Compound	Case	Method	Remark	Result
HCOOH* dissociation to CHOH* + O* on Br/Mo(110) with 5.3 Br atoms/nm²	slab cell with a surface area of 1.12 nm²	harmonic transition-state theory on optB88-vdW//rev-vdW-DF2	the same calculation in rev-vdW-DF2 missed its lab check on clean surfaces' barriers; the layer rearranges into a higher form than its reference, and a lower one may exist; an adsorbed state may be short-lived; the barrier may be too high, as the path starts above the reactants' lowest state	log₁₀(k_−1/s⁻¹), reverse step, per site with θ = 1 for each reacting adsorbate, T = 300 °C 1.7
the reaction H2* → 2 H* on Ru(0001) precovered with 11.8 O per nm²	1.02 nm² cell	harmonic transition-state theory on rev-vdW-DF2	this method missed its lab check on clean surfaces' barriers	log₁₀(k_−1/s⁻¹), reverse step, per site with θ = 1 for each reacting adsorbate, T = 300 °C 9.5; log10 of the reactive uptake coefficient at 300 °C, excluding site blocking by the layer -3.4
MoOCl4* + SiH3* → MoOCl3* + SiH3Cl* on tetragonal MoSi2(112) (Si termination)	-	harmonic transition-state theory on RPBE//rev-vdW-DF2	the path may rise further; only an estimate, as no saddle converged	log₁₀(k_−1/s⁻¹), reverse step, per site with θ = 1 for each reacting adsorbate, T = 300 °C 6.5